## CoF adsorbed on Co/Si-terminated CoSi2(110)
rev-vdW-DF2 results
remark: some starts fell apart, so it may be short-lived
minimum bond length from adsorbed-species cobalt to surface silicon: 2.48 Å
shortest Co(adsorbate)–Co(surface) bond length: 2.76 Å
d(Co–F) in the adsorbate: 1.76 Å